DFT results

Q: What does r2SCAN give for Ta2SiC (P63/mmc)?
A: The Re ε_r at 633 nm wavelength is 10 and the imaginary part of the dielectric function at 633 nm is 39.

Task: estimate the r2SCAN result for intermetallic Ti4PdZn5 (No. 123).
Answer: Re ε_r at 633 nm wavelength -2.3 and imaginary part of the dielectric function at 633 nm 20

Q: What does r2SCAN give for TiRh2Au (P4/mmm)?
A: The Re ε_r at 633 nm wavelength is 10 and the imaginary part of the dielectric function at 633 nm is 50.

Task: estimate the r2SCAN result for the niobium aluminum carbide Nb3Al2C (No. 213).
Answer: Re ε_r at 633 nm wavelength 0.96 and imaginary part of the dielectric function at 633 nm 27

Q: What does r2SCAN give for the barium gallium germanide Ba2Ga5Ge3 (No. 72)?
A: The Re ε_r at 633 nm wavelength is 7.6 and the imaginary part of the dielectric function at 633 nm is 19.

Q: What does r2SCAN give for the strontium indium nitride Sr4In2N (No. 141)?
A: The Re ε_r at 633 nm wavelength is 2.5 and the imaginary part of the dielectric function at 633 nm is 17.

Q: What does r2SCAN give for LaZn3 (Cmcm)?
A: The Re ε_r at 633 nm wavelength is -4.6 and the imaginary part of the dielectric function at 633 nm is 29.

Task: estimate the r2SCAN result for intermetallic Sc2IrPt (No. 123).
Answer: Re ε_r at 633 nm wavelength -7.2 and imaginary part of the dielectric function at 633 nm 10

Q: What does r2SCAN give for intermetallic PtZnIn4 (No. 123)?
A: The Re ε_r at 633 nm wavelength is -13 and the imaginary part of the dielectric function at 633 nm is 25.

Task: estimate the r2SCAN result for LaIr3Pd2 (P6/mmm).
Answer: Re ε_r at 633 nm wavelength -10 and imaginary part of the dielectric function at 633 nm 26

Task: estimate the r2SCAN result for the calcium iridium copper silicide Ca3Ir2Cu2Si4 (No. 71).
Answer: Re ε_r at 633 nm wavelength 0.87 and imaginary part of the dielectric function at 633 nm 14

Q: What does r2SCAN give for Rb2K6Au2O (P-31m)?
A: The Re ε_r at 633 nm wavelength is -0.97 and the imaginary part of the dielectric function at 633 nm is 1.0.